According to HSE06, LiLu2AuO4 [R3m] has a magnetization M of 0.0 Bohr magnetons per atom.
At the r2SCAN level, TaFe<sub>3</sub> [Fm-3m] shows a magnetization M of 1.4 Bohr magnetons per atom.
According to r2SCAN, PdS<sub>2</sub>O<sub>7</sub> [P2<sub>1</sub>/c] has a magnetization M of 0.0 Bohr magnetons per atom.
At the r²SCAN+rVV10 level, AtIBr [P-1] shows a magnetization M of 0.0 Bohr magnetons per atom.
According to r2SCAN, CsBiKrF<sub>6</sub> [F-43m] has a magnetization M of 0.0 Bohr magnetons per atom.
At the r²SCAN+rVV10 level, K<sub>2</sub>Co(CO<sub>3</sub>)<sub>2</sub> [P2<sub>1</sub>] shows a magnetization M of 0.0 Bohr magnetons per atom.
According to r²SCAN+U, CoFeCrO4 [Imma] has a magnetization M of 0.3 Bohr magnetons per atom. Experiment gives CoFeCrO4 (spinel, Fd-3m) a saturation moment per atom of 0.143 μB (4 K).
At the r2SCAN level, Cs2HfTe3 [Cmcm] shows a magnetization M of 0.0 Bohr magnetons per atom.